DFT results

Calculations on Rb2(N3)I (space group P4/mbm) with r²SCAN+rVV10 shifted to the HSE06 gap yield a refractive index at 589 nm (across c) of 1.88 and a refractive index at 589 nm (along c) of 1.67.

Calculations on CaZnGa3 (space group I-4m2) with r2SCAN (remark: metallic, and in good metals electrons carry most of the heat) yield an electronic thermal conductivity by Wiedemann Franz at 300 K of 55 W/(m K), a bulk over shear modulus of 1.45, a longitudinal sound speed of 4.78 km/s, a transverse sound speed of 2.87 km/s, a mean sound speed of 3.17 km/s, a Debye temperature of 354 K and a minimum lattice thermal conductivity of 0.82 W/(m K).

Calculations on GaAl2VO6 (space group R3) with r²SCAN+U yield a hole mass (in the ab plane) of 6.7 m_e and a hole mass (along c) of 38 m_e.

With r2SCAN, we obtain for Ba3TaN3Cl2 (space group P63cm) an electrons per atom (filled shells, Ba 5p) of 6.0, a band centre from the valence band top (filled shells, Ba 5p) of -12.44 eV, an electrons per atom (filled shells, Ta 5d) of 3.1, a band centre from the valence band top (filled shells, Ta 5d) of -2.51 eV, an electrons per atom (filled shells, N 2p) of 4.4 and a band centre from the valence band top (filled shells, N 2p) of -1.54 eV.